First-principles data

alpha-Si3N4 (P31c), interstitial Ta; hybrid DFT (HSE06); r<sub>min</sub>(Ta–N), charge state q = -5: 2.21 Å
YAl<sub>3</sub>N<sub>4</sub> (#8), tantalum atom occupying an aluminum lattice site, atomically ordered alloy, substitution at the 2a Wyckoff site, 4 neighbouring N atoms, average site–N distance 1.95 Å; DD-RSH-CAM; r<sub>min</sub>(Ta–N), charge state q = -1: 1.93 Å; Ta off-site displacement, q = -1: 0.33 Å
GaAl<sub>7</sub>N<sub>8</sub> (#8), tantalum atom occupying a gallium lattice site, ordered alloy; DD-RSH-CAM; r<sub>min</sub>(Ta–N), charge state q = -1: 1.94 Å; Ta off-site displacement, q = -1: 0.30 Å
boron nitride (#216), tantalum atom occupying a boron lattice site; DFT (r2SCAN); r<sub>min</sub>(Ta–N), charge state q = +2: 1.85 Å; Ta off-site displacement, q = +2: 0.03 Å; r<sub>min</sub>(Ta–N), charge state q = +1: 1.86 Å; Ta off-site displacement, q = +1: 0.03 Å; r<sub>min</sub>(Ta–N), charge state q = 0: 1.90 Å; Ta off-site displacement, q = 0: 0.03 Å